Calculated properties

Task: estimate the DFT-PBE result for K$_3$Bi$_2$ [C2/c] (remark: doubtful).
Answer: electronic DOS in a window of about ±0.2 eV centered on the Fermi energy 0.786 states/eV per atom

Q: What does DFT-PBE give for TiZr$_2$NbSi$_4$ [Pmmm]?
A: The bulk modulus B is 128 GPa.